First-principles data

h-BN in #194, Be incorporated on the B sublattice complexed with Al incorporated on the B sublattice, at the measured lattice, charge 0, spin 1/2, about C1 symmetry, nucleus: N with 3 B at 1.43 to 1.47 Å, 2.4 Å from the atom with the most spin by PBEsol on HSE06 geometries → isotropic ¹⁴N hfcc 3.46 MHz, axial part b of the ¹⁴N hyperfine interaction (A∥ = a<sub>iso</sub> + 2b) 2.56 MHz, quadrupolar coupling constant C<sub>Q</sub> for nitrogen-14 0.61 MHz, Voronoi atomic spin population ρ 0.045 electrons
wurtzite AlN in P63mc, Sc on Al's site next to a vacancy of Al, charge 0, spin 3/2, about Cs symmetry, nucleus: N with 3 Al at 1.87 to 1.89 Å, with the most spin, mean of 2 alike by HSE06 → isotropic ¹⁴N hfcc 10.3 MHz, axial part b of the ¹⁴N hyperfine interaction (A∥ = a<sub>iso</sub> + 2b) 11.5 MHz, quadrupolar coupling constant C<sub>Q</sub> for nitrogen-14 5.03 MHz, asymmetry of the EFG tensor 0.03, Voronoi atomic spin population ρ 0.760 electrons, integrated s spin density inside the atomic PAW sphere 0.020 electrons
hexagonal GaN, Si incorporated on the Ga sublattice complexed with Li incorporated on the Ga sublattice, charge 0, spin 1/2, about Cs symmetry, nucleus: N with 3 Ga at 1.94 Å, with the most spin by DD-PBE0 on HSE06 geometries → isotropic ¹⁴N hfcc 26.4 MHz, axial part b of the ¹⁴N hyperfine interaction (A∥ = a<sub>iso</sub> + 2b) 35.3 MHz, quadrupolar coupling constant C<sub>Q</sub> for nitrogen-14 4.11 MHz, Voronoi atomic spin population ρ 0.758 electrons
beta-Si<sub>3</sub>N<sub>4</sub>, interstitial Rh atom, charge 0, spin 1/2, about C1 symmetry, nucleus: N with 3 Si at 1.75 Å, 2.58 Å from the atom with the most spin by r2SCAN on HSE06 geometries (remark: in a test radical the isotropic part was over 25% off the all-electron value) → isotropic ¹⁴N hfcc 8.56 MHz, axial part b of the ¹⁴N hyperfine interaction (A∥ = a<sub>iso</sub> + 2b) 1.74 MHz